When a Cl atom (bonded to Si; Cl-Si 2.08 Å) of intact adsorbed SiCl4 on bare amorphous InGaZnO4 (coverage 0.86 per nm²) is calculated with PBEsol ΔSCF on r2SCAN+rVV10 geometries (remark: its lab check passed, but had no case like this; one small patch, and a learned potential made the glass; at best metastable, as a reacted form is lower), the Cl 2p3/2 core-level binding energy (CLBE, from the surface's pre-adsorption vacuum level, aligned to one measured peak) is 204.68 eV.

When a Cl atom (in Cl3Mo; bonded to Mo, and to W of the surface) of the adsorbed product of the step MoCl4* → MoCl3* + Cl* (earlier: MoCl5 dissociates at its bond to Cl) on uncovered (110) face of tungsten (θ = 0.88 nm⁻²) is calculated with r2SCAN ΔSCF on r2SCAN+rVV10 geometries (remark: its lab check passed, but had no case like this; the product may have lower forms), the Fermi-referenced Cl 2p3/2 XPS binding energy calibrated to a single measured peak is 198.87 eV.